r2SCAN+U predicts that V3P2O8 (Cmce, No. 64) has a shear modulus of elasticity of 87 GPa and a modulus of elasticity of 218 GPa. DFT-r2SCAN gives MoK3N3 (Cmcm, No. 63) a compression modulus of 53 GPa. DFT-PBEsol predicts that Ir2CaO5 (Pnnm, No. 58) (compare: mixture) has a V0 (PBEsol) of 11.29 Å³ per atom, a PBEsol formation energy of -1.408 eV/atom and a highest PBEsol on-site magnetic moment of 0.00 Bohr magnetons. DFT-HSE06 gives Al2CuPN4 (Pnma, No. 62) a theoretical lowest direct bandgap of 4.18 eV. DFT-r2SCAN gives Ba2Ag4O3 (Cmcm) an enthalpy of formation of -1.26 eV/atom. r2SCAN+U gives U2BaO6 (Pnma, No. 62) an enthalpy of formation of -3.53 eV/atom. DFT-r2SCAN gives NiNbSi (Pnma, No. 62) a magnetic moment per atom of 0.00 μB/atom. r2SCAN+rVV10 predicts that RuAu2Te3 (P-31m, No. 162) has a magnetic moment per atom of 0.00 μB/atom.